C impurity at the Sigma 11 (113) symmetric tilt boundary about [1-10] in fcc Cu, most stable site, one solute atom per 0.85 nm² by r2SCAN meta-GGA → shortest C-Cu distance from the solute 1.98 Å, Bader charge of the C solute -1.03 e, Voronoi volume of the C solute 7.5 Å³